Calculated properties

Calculations on ordered AlAs0.5P0.5 in P-4m2, No. 115 with r2SCANh (remark: without LO-TO splitting) yield a highest optical phonon frequency at Γ of 422 cm-1.